| Crystal | System | Functional | Remark | Isotropic hyperfine coupling constant a_iso for ⁶³Cu [MHz] |
|---|---|---|---|---|
| α-aluminum(III) oxide | nitrogen dopant on an oxygen site neighboring an interstitial copper atom, charge +1, spin 1/2, about C1 symmetry, nucleus: Cu with 1 N at 1.90 Å, 5 O at 1.96 to 2.05 Å and 2 Al at 2.22 to 2.25 Å, part of the defect and with the most spin | r²SCAN on HSE06 geometries | transition-metal guests' couplings missed their lab check; much of the isotropic part may be the PAW potential's error; the orbital term is left out, and may be large | -20.2 |